Simulation summary

Q: What does DFT-r2SCAN give for oxygen vacancy (V_O) in the vicinity of the HfO2/Ge(001) interface (0.2 Å into the amorphous HfO2 from interface 2, the lower (001) face of Ge against HfO2, at a site bonded to 2 Ge + 1 Hf) (remark: one site in one model; shallow levels aren't counted; includes a wider rearrangement of the stack)?
A: The stable charge across the gap of Ge is 0.00 e.